r2SCAN+rVV10 run on BiPaS₃ in P2₁/m finished: volume per atom = 24.6 Å³ per atom
r2SCAN run on LaHfCu10 in Pmmm finished: bandwidth of hyperbolic dispersion = 0.00 eV, interband ε2 averaged over 800–2500 nm = 43
r2SCAN shifted to the HSE06 gap run on BBe₂HO₄ in Pbca finished: long-wavelength index of refraction = 1.57, electronic contribution to the dielectric constant = 2.47, real part of the complex refractive index at 589 nm = 1.58, long-wavelength refractive-index anisotropy = 0.055, double refraction for 589 nm light = 0.057, Abbe number = 93; vs measured: refractive index = 1.591 (hambergite, at 589 nm, single tabulated index), size of the birefringence = 0.072 (hambergite, single crystal, at 589 nm)
r2SCAN run on Fe₂ScV in P4/mmm finished: absolute value of eQV_zz/h at the vanadium nucleus = 0.098 MHz, max. NQR freq. (V) = 0.021 MHz, principal component of the electric field gradient at the iron site = -0.26 ×10²¹ V/m², (Vxx − Vyy)/Vzz at the Fe site = 0.00
r2SCAN run on Er₂Ge₄Nb₃ in Pnma finished: volume per atom = 18.6 Å³ per atom
r2SCAN run on La3InGa2 in P4/mmm finished: compression modulus = 54 GPa
r2SCAN+rVV10 run on BaIn4I6 in Cm finished: occupied I 5p band center relative to the valence band maximum = -2.49 eV
r2SCAN run on Au₂La₃Si₄Zn₂ in Immm finished: unscreened Drude plasma frequency ħω_p = 2.91 eV, lowest unscreened intraband plasma energy over electric-field directions = 1.96 eV, first (lowest) plasmon energy = 13.83 eV, solar absorptance of an opaque sample = 49 %, luminous transmittance T_lum for a 10 nm thin film = 22 %, bandwidth of hyperbolic dispersion = 0.00 eV
GW (G0W0 from r2SCAN) run on F₂Ge in Pnma finished: calculated lowest direct bandgap = 7.21 eV, spectral weight of the quasiparticle peak at the VBM = 0.81, Z factor at the conduction band edge = 0.83, calculated band gap with SOC = 6.94 eV, calculated smallest direct gap including spin–orbit coupling (SOC) = 7.21 eV
r2SCAN run on Th2C3 in I-43d finished: free-carrier plasma frequency = 2.22 eV, rms band velocity at the Fermi level = 2.84 ×10⁵ m/s, product of electrical resistivity ρ and carrier mean free path λ = 31.3 ×10⁻¹⁶ Ω m²
r2SCAN run on B₆HfTi₂ in P6/mmm finished: absolute value of eQV_zz/h at the titanium nucleus = 14.6 MHz, max. NQR freq. (Ti) = 3.12 MHz, principal component of the electric field gradient at the boron site = -0.32 ×10²¹ V/m², (Vxx − Vyy)/Vzz at the B site = 0.54, absolute value of eQV_zz/h at the boron nucleus = 0.312 MHz, max. NQR freq. (B) = 0.164 MHz
r2SCAN+rVV10 run on AgF₂O₆S₂ in P1̄ finished: minimum sulfur–oxygen bond distance d_min = 1.43 Å, minimum sulfur–fluorine bond distance d_min = 1.56 Å, minimum silver–oxygen bond distance d_min = 2.16 Å